First-principles data

When PCl3 adsorbed on amorphous SiO$_{2}$ with 4.1 OH/nm² (lateral cell area: 1.45 nm²) is calculated with ωB97M-V//r2SCAN+rVV10 (remark: not checked against measurements; one patch of a glass that a learned potential made; the slab has a lower form), the non-dissociative adsorption energy (negative if bound) is -0.67 eV.
We ran LAK on r2SCAN geometries on an O atom (neighbours In at 2.07 Å (which has 4 O), In at 2.16 Å (5 O), In at 2.18 Å (6 O); 3.63 Å from the defect) at an O vacancy holding two H (charge 0; as two H on metals; the missing O was bonded to 2 Ga and 2 Zn; nearest metals Ga at 1.8 Å, Zn at 2.1 Å, Ga at 2.7 Å, Zn at 2.7 Å and Zn at 3.6 Å) in underdense amorphous InGaZnO$_{4}$ of density 5.24 g/cm³ (remark: such values missed their lab check; a learned potential made the glass; includes a lasting rearrangement of the glass) and found that its oxygen-17 quadrupolar coupling C_Q is 4.42 MHz and its EFG tensor asymmetry is 0.17.
When a substitutional Sb impurity at the In site (Sb$_\text{In}$) in zinc-blende InAs (charge state +2, free-carrier scattering neglected, defect concentration 1 × 10²⁰ cm⁻³) is calculated with r2SCAN + T-matrix and Boltzmann transport (remark: this method missed its lab check on dopants that give free carriers; the host's gap nearly or wholly closes in this functional), the κ$_{lat}$ at room temperature with the defects modeled as pure mass disorder is 24.1 W/(m K).
When the P–vacancy complex (P$_\text{Si}$–V$_\text{N}$) in β-Si$_{3}$N$_{4}$ [#176] (charge +1, spin 1/2, on the N site with 3 Si at a mean 1.74 Å, about C1 symmetry, nucleus: N with 3 Si at 1.72 to 1.74 Å, 4.48 Å from the atom with the most spin) is calculated with HSE06 (remark: this charge is never the stable one), the a$_{iso}$(¹⁴N) is 14.0 MHz, the ¹⁴N anisotropic hyperfine constant b (A∥ = a + 2b) is 3.25 MHz, the e²Qq/h (¹⁴N) is -2.13 MHz, the asymmetry parameter of the electric-field-gradient (EFG) tensor is 0.15, the site spin magnetisation (Voronoi-cell integration) is 0.062 electrons and the s-projected spin magnetization within the atom's PAW sphere is 0.005 electrons.
When the reaction Al(CH3)* + F* + Al(CH3)3(g) → Al(CH3)2* + AlF(CH3)2(g) at a top Al atom (originally bonded to 5 F) on AlF$_{3}$ in the amorphous phase (lateral cell area of 1.39 nm²) is calculated with r2SCAN+rVV10 (remark: not checked against measurements; a state may be metastable; one site of one small amorphous model), the ligand-uptake reaction energy is 0.88 eV.
When an O atom (bonded to 1 Ga and 2 Zn at 1.82 to 1.99 Å) in amorphous indium gallium zinc oxide with an atomic ratio of In:Ga:Zn = 5:1:6 (quenched structure 2, no defects) is calculated with r2SCAN with semicore states (remark: such values missed their lab check; a learned potential made the glass), the oxygen-17 quadrupolar coupling C_Q is -2.85 MHz.
When gaseous GeMe2(OMe)2 (name: dimethoxydimethylgermane) is calculated with binary-encounter-Bethe (BEB) theory on Hartree-Fock orbitals with an ωB97M-V threshold (remark: not checked against measurements), the total electron-impact ionization cross section Q$_{ion}$(10 eV) is 0.0212 Å², the total electron-impact ionization cross section Q$_{ion}$(12 eV) is 0.308 Å², the total electron-impact ionization cross section Q$_{ion}$(15 eV) is 1.43 Å², the total electron-impact ionization cross section Q$_{ion}$(20 eV) is 4.94 Å², the total electron-impact ionization cross section Q$_{ion}$(30 eV) is 10.6 Å² and the total electron-impact ionization cross section Q$_{ion}$(50 eV) is 15.7 Å².
We ran r2SCAN on the (0001) I2 intrinsic stacking fault in ZnO (zinc oxide) [#186] (2% in-plane biaxial compression) (remark: not checked against measurements) and found that its fault energy per unit area is 48.3 mJ/m².
We ran PBE0-D3(BJ)//ωB97X-D3(BJ) on gaseous IrCp2 (name: bis(cyclopentadienyl)iridium) (remark: not checked against measurements) and found that its vertical ionization energy is 4.52 eV, its IE_ad is 4.01 eV, its EA_ad is 0.43 eV and its anion VDE is 1.23 eV.
We ran a collision-limit estimate on CCSD(T)//PBE0-D3(BJ) on the gas-phase reaction MoOCl3 → MoOCl2 + Cl (remark: not checked against measurements) and found that its upper-bound log10 k(p→∞) at 200 °C, with k in s⁻¹ is -17.9, its upper-bound log10 k(p→∞) at 300 °C, with k in s⁻¹ is -11.9 and its upper-bound log10 k(p→∞) at 400 °C, with k in s⁻¹ is -7.7.
When the Ti-on-Al substitutional defect at a CsCl-type RuAl Σ5 (310)[001] symmetric tilt CSL boundary (areal solute density 1.18 atoms/nm²) is calculated with r2SCAN (remark: the solute's site lies off the boundary plane), the closest Ti-Ru approach is 2.56 Å, the closest Ti-Al approach is 2.83 Å, the Q$_{Bader}$ of solute Ti is 1.49 e and the segregation-induced normal expansion of the grain boundary, relative to the undecorated boundary is 0.02 Å.
When interstitial Pt in Pt2Si [I4/mmm] is calculated with RPBE + defect scattering theory (remark: not checked against measurements; may depend on the cell's size; spin-orbit coupling would change it), the direction-averaged residual resistivity per atomic percent in the dilute limit is 14.2 μΩ cm per at.%.
When the 14 Zn atoms in amorphous indium gallium zinc oxide with an atomic ratio of In:Ga:Zn = 2:2:1 (quenched structure 2, no defects) is calculated with r2SCAN (remark: not checked against measurements; a learned potential made the glass), the average initial-state Zn 1s binding energy shift of the 11 atoms coordinated by 4 O, relative to the average over all Zn atoms is -0.08 eV and the average initial-state Zn 1s binding energy shift of the 3 atoms coordinated by 5 O, relative to the average over all Zn atoms is 0.28 eV.
We ran ωB97M-V//r2SCAN+rVV10 on the reaction C3H8(g) → CH(CH3)2* + H* (dissociative adsorption) at two neighbouring atoms of a step's edge (bare Si and bare Si) on otherwise H-covered 4H-SiC(000-1) with bilayer steps (2.62 nm² cell) (remark: not checked against measurements; a structure isn't fully relaxed; its electronic state is in doubt) and found that its E$_{ads}$ before reaction (negative = bound) is -0.36 eV and its product energy referenced to the separated reactants is -3.00 eV.
When the N–Pt complex (N$_\text{Si}$–Pt$_\text{Si}$) in diamond cubic Si [#227] (charge 0, spin 1/2, about C1 symmetry, nucleus: Si with 3 Si at 2.35 to 2.36 Å and 1 Pt at 2.37 Å, 2.37 Å from the atom with the most spin) is calculated with DD-PBE0 on HSE06 geometries (remark: this charge is never the stable one), the site spin magnetisation (Voronoi-cell integration) is 0.171 electrons.
When cyclo[C(CH$_{3}$)CH$_{2}$CH$_{2}$CH$_{2}$CH$_{2}$]* → cyclo[C(CH$_{3}$)CH$_{2}$CH$_{2}$CH$_{2}$CH]* + H* on Rh(111) is calculated with r2SCAN+rVV10//rev-vdW-DF2 (remark: the same calculation in rev-vdW-DF2 missed its lab check; the slab's lower magnetic state isn't used), the activation energy from the adsorbed reactant is 0.23 eV.
We ran dielectric-dependent range-separated hybrid r2SCAN on freestanding 1T-PtSe$_{2}$ monolayer with one Ti adatom (remark: a charge is only barely stable) and found that its preferred charge state when the Fermi level lies at the middle of the band gap is 0.00 e, its stable charge state, max. is 2 e and its lowest stable charge state is -1 e.
We ran rev-vdW-DF2 on substitutional Sn on one Si site 3.0 Å below the Si-terminated NiSi$_{2}$(111) surface and found that its height of the tin atom over the uppermost atoms of the pristine surface is -2.93 Å, its displacement Δr of Sn from its nominal lattice site is 0.11 Å, its nearest-neighbor Sn–Ni distance is 2.47 Å, its nearest-neighbor Sn–Si distance is 2.78 Å, its Sn Bader charge is 0.54 e and its maximum displacement of the host atoms is 0.28 Å.
When a neutral C monovacancy (V$_\text{C}$) in TaC (tantalum carbide) [#225] is calculated with PBEsol on r2SCAN geometries (remark: not checked against measurements), the E$_{f}$ (diamond reference) is 0.43 eV.
When interstitial H near the interface of Al2O3 on Si(001) (7.9 Å into the Si from interface 2, the lower (001) face of Si against Al2O3, bonded to 2 Si at charge +1, bonded to 1 Si at charge -1, Fermi level at the VBM of Si, against H2 molecules) is calculated with r2SCAN (remark: one site in one model; not checked against measurements), the formation energy for a defect charge of +1 is 1.07 eV, the formation energy for a defect charge of 0 is 1.59 eV and the formation energy for a defect charge of -1 is 2.15 eV.
When Mg$_{3}$Ru$_{2}$ intermetallic [#213] (r2SCAN-relaxed structure) is calculated with r2SCAN with spin–orbit coupling, the ballistic conductance per unit area across the (001) plane is 0.220 ×10¹⁵ S/m², the ballistic conductance per unit area across the (110) plane is 0.230 ×10¹⁵ S/m² and the ballistic conductance per unit area across the (111) plane is 0.243 ×10¹⁵ S/m².
We ran r2SCAN on WSi2 [I4/mmm] (C11b structure, under a constant hydrostatic pressure of 4 GPa, in tension along [001], other stresses relaxed, stress and strain counted from the hydrostatic state) (remark: past the first instability in r2SCAN) and found that its ΔV/V$_{0}$ at 10% tensile strain is 6.3 %, its ΔV/V$_{0}$ at 12.5% tensile strain is 7.8 %, its ΔV/V$_{0}$ at 15% tensile strain is 9.4 %, its ΔV/V$_{0}$ at 17.5% tensile strain is 11.0 %, its ΔV/V$_{0}$ at 20% tensile strain is 12.7 % and its ΔV/V$_{0}$ at 22.5% tensile strain is 14.2 %.
We ran PBE0-D3(BJ) on r2SCAN+rVV10 geometries on the reaction Si-N + H2 → Si-H + H-N of one molecule with one Si-N bond in SiOCN (amorphous, 11 at% H, model formula Si$_{40}$O$_{40}$N$_{18}$C$_{10}$H$_{14}$) (cleavage of one typical 1.71 Å bond between the attacked Si (bonded to 1 O, 3 N) and N (bonded to 3 Si, at 117° and 135° to the cleaved bond)) (remark: the glass is a bond-switching model; the attacked bond doesn't fully break) and found that its theoretical supercell band gap at Γ in the product state is 6.00 eV.
We ran DD-PBE0 on HSE06 geometries on a substitutional Si impurity at the Hf site (Si$_\text{Hf}$) in HfO$_{2}$ (hafnium oxide) [#29] (charge -1, spin 1/2, about C1 symmetry, nucleus: O with 3 Hf at 2.06 to 2.12 Å, 2.79 Å from the atom with the most spin) (remark: the electron may be partly the host's own) and found that its isotropic hyperfine parameter a for ¹⁷O is -24.0 MHz, its electron–nuclear dipolar coupling constant T for ¹⁷O (A∥ = A$_{iso}$ + 2T) is -3.55 MHz, its ¹⁷O C$_{Q}$ is 1.57 MHz and its site spin magnetisation (Voronoi-cell integration) is 0.041 electrons.